## Pd9FeO10 (P2/m, No. 10)
r²SCAN+U results
remark: the magnetic order is undecided
maximum local moment m_max: 3.43 Bohr magnetons
saturation magnetic polarisation Js: 0.19 T
Fermi-level spin polarization magnitude: 18 %
ferromagnetic stabilization energy relative to the lowest competing magnetic order: 0.0 meV per magnetic atom

## Mo2ZnF8 (P-1, No. 2)
r²SCAN+U results
maximum local moment m_max: 1.72 Bohr magnetons
saturation magnetic polarisation Js: 0.00 T
ferromagnetic stabilization energy relative to the lowest competing magnetic order: -6 meV per magnetic atom

## Cu5O10As2 (P-1, No. 2)
r²SCAN+U results
maximum local moment m_max: 0.70 Bohr magnetons
saturation magnetic polarisation Js: 0.00 T
ferromagnetic stabilization energy relative to the lowest competing magnetic order: -12 meV per magnetic atom

## CuBe4O5 (P-4m2)
r²SCAN+U results
maximum local moment m_max: 0.63 Bohr magnetons
saturation magnetic polarisation Js: 0.00 T
ferromagnetic stabilization energy relative to the lowest competing magnetic order: -17 meV per magnetic atom

## AlFe2NiTe2 (P63/mmc, No. 194)
DFT (r2SCAN) results
maximum local moment m_max: 2.88 Bohr magnetons
saturation magnetic polarisation Js: 0.00 T
Fermi-level spin polarization magnitude: 0.00 %
ferromagnetic stabilization energy relative to the lowest competing magnetic order: -36 meV per magnetic atom

## BiHg2TaF6 (C2/m)
r²SCAN+rVV10 results
maximum local moment m_max: 0.42 Bohr magnetons
saturation magnetic polarisation Js: 0.03 T
Fermi-level spin polarization magnitude: 8 %
ferromagnetic stabilization energy relative to the lowest competing magnetic order: 7 meV per magnetic atom

## TiUPa (P63/mmc, No. 194)
DFT (r2SCAN) results
maximum local moment m_max: 1.31 Bohr magnetons
saturation magnetic polarisation Js: 0.00 T
Fermi-level spin polarization magnitude: 0.00 %
ferromagnetic stabilization energy relative to the lowest competing magnetic order: -73 meV per magnetic atom

## VTa2N3 (P-62m, No. 189)
DFT (r2SCAN) results
maximum local moment m_max: 0.51 Bohr magnetons
saturation magnetic polarisation Js: 0.00 T
Fermi-level spin polarization magnitude: 0.00 %
ferromagnetic stabilization energy relative to the lowest competing magnetic order: -16 meV per magnetic atom

## Ir2Ca2O7 (Fd-3m, No. 227)
DFT (r2SCAN) results
maximum local moment m_max: 0.19 Bohr magnetons
saturation magnetic polarisation Js: 0.08 T
Fermi-level spin polarization magnitude: 51 %
ferromagnetic stabilization energy relative to the lowest competing magnetic order: 4 meV per magnetic atom

## V3Ni2BiAg2O12 (I41/acd, No. 142)
r²SCAN+U results
remark: the magnetic order is undecided
maximum local moment m_max: 1.70 Bohr magnetons
saturation magnetic polarisation Js: 0.00 T
ferromagnetic stabilization energy relative to the lowest competing magnetic order: -1 meV per magnetic atom

## Al15Co17 (Fm-3m, No. 225)
DFT (r2SCAN) results
maximum local moment m_max: 2.23 Bohr magnetons
saturation magnetic polarisation Js: 0.00 T
Fermi-level spin polarization magnitude: 0.00 %
ferromagnetic stabilization energy relative to the lowest competing magnetic order: -4 meV per magnetic atom

## Fe2Si3 (P-4c2, No. 116)
DFT (r2SCAN) results
maximum local moment m_max: 0.56 Bohr magnetons
saturation magnetic polarisation Js: 0.00 T
ferromagnetic stabilization energy relative to the lowest competing magnetic order: -2 meV per magnetic atom

## AlGd2SbO7 (Imma, No. 74)
DFT (r2SCAN) results
maximum local moment m_max: 6.83 Bohr magnetons
saturation magnetic polarisation Js: 0.00 T
ferromagnetic stabilization energy relative to the lowest competing magnetic order: -3 meV per magnetic atom

## RuCoLaPbO6 (Pc, No. 7)
DFT (r2SCAN) results
maximum local moment m_max: 2.57 Bohr magnetons
saturation magnetic polarisation Js: 0.00 T
ferromagnetic stabilization energy relative to the lowest competing magnetic order: -11 meV per magnetic atom

## Tl4Os7ThPr22 (Cmc21, No. 36)
DFT (r2SCAN) results
remark: 4f moments left out
maximum local moment m_max: 0.08 Bohr magnetons
saturation magnetic polarisation Js: 0.01 T
Fermi-level spin polarization magnitude: 2 %

## Pm3Zn2 (P4/mmm)
DFT (r2SCAN) results
remark: 4f moments left out; the magnetic order is undecided
maximum local moment m_max: 0.08 Bohr magnetons
saturation magnetic polarisation Js: 0.01 T
Fermi-level spin polarization magnitude: 0.00 %
ferromagnetic stabilization energy relative to the lowest competing magnetic order: 1 meV per magnetic atom

## Ni4H3 (Cmmm, No. 65)
DFT (r2SCAN) results
remark: the magnetic order is undecided
maximum local moment m_max: 0.28 Bohr magnetons
saturation magnetic polarisation Js: 0.00 T
Fermi-level spin polarization magnitude: 0.00 %
ferromagnetic stabilization energy relative to the lowest competing magnetic order: -4 meV per magnetic atom

## ZrNb3V7Mo (R3m)
DFT (r2SCAN) results
maximum local moment m_max: 0.08 Bohr magnetons
saturation magnetic polarisation Js: 0.04 T
Fermi-level spin polarization magnitude: 6 %

## Nb3Ti (Fm-3m, No. 225)
DFT (r2SCAN) results
maximum local moment m_max: 0.69 Bohr magnetons
saturation magnetic polarisation Js: 0.21 T
Fermi-level spin polarization magnitude: 2 %
ferromagnetic stabilization energy relative to the lowest competing magnetic order: 7 meV per magnetic atom

## InNiCa6 (P21/m, No. 11)
DFT (r2SCAN) results
maximum local moment m_max: 0.20 Bohr magnetons
saturation magnetic polarisation Js: 0.00 T
Fermi-level spin polarization magnitude: 0.00 %
ferromagnetic stabilization energy relative to the lowest competing magnetic order: -35.9 meV per magnetic atom

## Fe12Y11C18 (Pmm2, No. 25)
DFT (r2SCAN) results
remark: the magnetic order is undecided
maximum local moment m_max: 1.98 Bohr magnetons
saturation magnetic polarisation Js: 0.45 T
Fermi-level spin polarization magnitude: 13 %
ferromagnetic stabilization energy relative to the lowest competing magnetic order: 1 meV per magnetic atom

## CuNi4Co4 (I4/mmm, No. 139)
DFT (r2SCAN) results
maximum local moment m_max: 1.97 Bohr magnetons
saturation magnetic polarisation Js: 1.23 T
Fermi-level spin polarization magnitude: 67 %
ferromagnetic stabilization energy relative to the lowest competing magnetic order: 67 meV per magnetic atom

## CrAl2O6 (P42/mnm, No. 136)
DFT (r2SCAN) results
maximum local moment m_max: 0.85 Bohr magnetons
saturation magnetic polarisation Js: 0.00 T
Fermi-level spin polarization magnitude: 98 %
ferromagnetic stabilization energy relative to the lowest competing magnetic order: 24 meV per magnetic atom

## KSb2O4 (Fd-3m)
r²SCAN+rVV10 results
maximum local moment m_max: 0.19 Bohr magnetons
saturation magnetic polarisation Js: 0.10 T
Fermi-level spin polarization magnitude: 82 %
ferromagnetic stabilization energy relative to the lowest competing magnetic order: 6 meV per magnetic atom

## CaFeF5 (P21/c)
r²SCAN+U results
maximum local moment m_max: 4.03 Bohr magnetons
saturation magnetic polarisation Js: 0.00 T
ferromagnetic stabilization energy relative to the lowest competing magnetic order: -36 meV per magnetic atom

## Rb2Cs2Se (R-3m, No. 166)
DFT (r2SCAN) results
remark: the magnetic order is undecided
maximum local moment m_max: 0.02 Bohr magnetons
saturation magnetic polarisation Js: 0.01 T
Fermi-level spin polarization magnitude: 4 %

## Zr4ScSi3 (I4/mcm, No. 140)
DFT (r2SCAN) results
maximum local moment m_max: 0.41 Bohr magnetons
saturation magnetic polarisation Js: 0.24 T
Fermi-level spin polarization magnitude: 23 %
ferromagnetic stabilization energy relative to the lowest competing magnetic order: 13.3 meV per magnetic atom

## τ-Co23B6
DFT (r2SCAN) results
maximum local moment m_max: 2.23 Bohr magnetons
saturation magnetic polarisation Js: 1.45 T
Fermi-level spin polarization magnitude: 53 %
ferromagnetic stabilization energy relative to the lowest competing magnetic order: 23 meV per magnetic atom

## Mn2HF3 (P2/m, No. 10)
r²SCAN+U results
maximum local moment m_max: 4.25 Bohr magnetons
saturation magnetic polarisation Js: 0.00 T
ferromagnetic stabilization energy relative to the lowest competing magnetic order: -35 meV per magnetic atom

## AlTiO3 (C2)
r²SCAN+U results
maximum local moment m_max: 0.64 Bohr magnetons
saturation magnetic polarisation Js: 0.00 T
ferromagnetic stabilization energy relative to the lowest competing magnetic order: -29 meV per magnetic atom

## Fe4TbAs3 (C2/m, No. 12)
DFT (r2SCAN) results
remark: 4f moments left out
maximum local moment m_max: 3.11 Bohr magnetons
saturation magnetic polarisation Js: 0.00 T
Fermi-level spin polarization magnitude: 0.00 %
ferromagnetic stabilization energy relative to the lowest competing magnetic order: -10 meV per magnetic atom

## CuAc2O4 (P4/nmm, No. 129)
r²SCAN+U results
maximum local moment m_max: 0.59 Bohr magnetons
saturation magnetic polarisation Js: 0.00 T
ferromagnetic stabilization energy relative to the lowest competing magnetic order: -159 meV per magnetic atom